First-principles data

Formula  Case  Functional  Remark  Ta 4f7/2 binding energy (referenced to the Fermi level, calibrated to one measured line) [eV]
structurally distorted (100)-oriented cubic TaN with a bare surface  surface Ta atom (bonded to 5 N, and to F of the adsorbate; 0.5 Å below the adsorbate-free surface's top heavy atom; one of 3 alike) beside reacted hexafluorobutadiene (split into C4F2 (on N and Ta) and 4 × F (on Ta)), at a coverage of 0.65/nm²  r²SCAN ΔSCF on r²SCAN+rVV10 geometries  its lab check passed, but had no case like this; the thin slab distorts; the surface is metastable, as it has a lower form; the slab is probably too thin, so it may be 0.4 eV off; its calibration, in a metal, may not carry over; other products may be lower  24.26